r2SCAN+rVV10 run on vitreous Al2O3, reaction Al-O + HF → Al-F + H-O of one molecule with one Al-O bond, single representative site, r(Al–O) = 1.79 Å, 4 O on the target Al, 3 Al on the leaving O, angles to the bond 125°/134°, before the molecule is introduced (remark: a learned potential made the glass) finished: Bader atomic charge Q of the attacked aluminum centre = 2.49 e, net Bader charge on the departing O = -1.67 e
r2SCAN+rVV10 run on vitreous AlN, reaction Al-N + NH3 → Al-NH2 + H-N of one molecule with one Al-N bond, at one 2.06 Å bond picked for a low transition state, with the attacked Al bonded to 5 N, and the leaving N to 4 Al at angles of 99°, 116° and 137° to the bond, in the product (remark: a learned potential made the glass; other bonds change too) finished: Bader atomic charge Q of the attacked aluminum centre = 2.43 e, net Bader charge on the departing N = -2.08 e, Bader charge on the N atom of the molecule = -1.60 e, atoms-in-molecules (AIM) net charge of the transferred hydrogen = 0.42 e
r2SCAN+rVV10 run on vitreous Al2SiO5, reaction Al-O + H2O → Al-OH + H-O of one molecule with one Al-O bond, after reaction at one 1.92 Å bond chosen for a low-lying TS, a site with 5 O neighbors on the attacked Al and 3 Al on the leaving O, at 124° and 127° to the bond (remark: a learned potential made the glass; other bonds change too) finished: Bader atomic charge Q of the attacked aluminum centre = 2.52 e, net Bader charge on the departing O = -1.54 e, Bader charge on the O atom of the molecule = -1.52 e, atoms-in-molecules (AIM) net charge of the transferred hydrogen = 0.65 e
r2SCAN+rVV10 run on vitreous HfAl2O5, reaction Al-O + HF → Al-F + H-O of one molecule with one Al-O bond, after reaction at a single typical 1.82 Å bond, target Al originally 5-fold coordinated by O, leaving O 3-fold by Al at 98° and 132° to the bond (remark: a learned potential made the glass; other bonds change too; the molecule splits at another bond first; the attacked bond doesn't fully break) finished: Bader atomic charge Q of the attacked aluminum centre = 2.52 e, net Bader charge on the departing O = -1.50 e, Bader charge on the F atom of the molecule = -0.90 e, atoms-in-molecules (AIM) net charge of the transferred hydrogen = 0.63 e
r2SCAN+rVV10 run on vitreous Al3O3N, reaction Al-O + H2O → Al-OH + H-O of one molecule with one Al-O bond, at one 1.74 Å bond picked for a low transition state, with the attacked Al bonded to 3 O and 1 N, and the leaving O to 3 Al at angles of 117° and 126° to the bond, before the molecule comes (remark: a learned potential made the glass) finished: Bader atomic charge Q of the attacked aluminum centre = 2.47 e, net Bader charge on the departing O = -1.66 e
r2SCAN+rVV10 run on amorphous MgAl2O4, reaction Al-O + H2O → Al-OH + H-O of one molecule with one Al-O bond, at one 1.91 Å bond picked as typical, with the attacked Al bonded to 6 O, and the leaving O to 3 Al and 1 Mg at angles of 91°, 95° and 166° to the bond, before the molecule comes (remark: a learned potential made the glass) finished: Bader atomic charge Q of the attacked aluminum centre = 2.51 e, net Bader charge on the departing O = -1.68 e